First-principles data

Within r²SCAN, ruthenium incorporated on the cobalt sublattice (RuCo) in CsCl-type CoSi (Pm3̄m, #221) (1 in 16) (remark: doubtful) is found to have a net magnetic moment of the simulation cell (spin only) of 14.24 μ_B.